DFT results

Compound & Space group & Case & Functional & Result \\
\hline
Li$_2$CoW$_2$O$_8$ & P-1 & - & r²SCAN+U & W–O nearest-neighbor distance 1.77 Å; Li–O nearest-neighbor distance 1.97 Å; Co–O nearest-neighbor distance 2.06 Å \\
gillespite-type SrCrSi$_4$O$_{10}$ & - & - & HSE & electronic part of the relative permittivity (ε$_{el}$) 2.57; refractive index 1.60; optical birefringence 0.013; normal-incidence reflectivity from ε$_∞$ 0.054; electronic part of the polarisability (α$_{el}$) 17.8 Å³ per formula unit \\
CuPtF$_6$ & P-1 & at 300 K & r²SCAN & lattice thermal conductivity 3.1 W/(m K); lattice thermal conductivity without isotope scattering 3.1 W/(m K); phonon thermal conductivity for a grain size of 100 nm 2.6 W/(m K); lattice thermal diffusivity (D$_{lat}$) 1.1 mm²/s; isochoric heat capacity per unit volume 2.81 MJ/(m³ K); heat-capacity-weighted mean anharmonic linewidth relative to frequency (%) 3.4 \\
PdP$_2$ & C2/c & at 300 K & r²SCAN & lattice thermal conductivity κ$_L$ in the a direction 34 W/(m K); κ$_{lat}$ (b axis) 46 W/(m K); phonon thermal conductivity parallel to c 48 W/(m K) \\